Calculated properties

According to r²SCAN, Nb$_{6}$C$_{3}$N$_{2}$ in C2/m, monoclinic has a mean distance from the Nb site to its 5 nearest neighbours of 2.206 Å.